Computed values

| Compound | Space group | System | Theory | DOS within ~0.4 eV of EF [states/eV per atom] |
|---|---|---|---|---|
| HfN7TiZr5 | Cm, No. 8 | O-for-N substitution (site 6 of 7), 1 in 21 | LDA | 0.345 |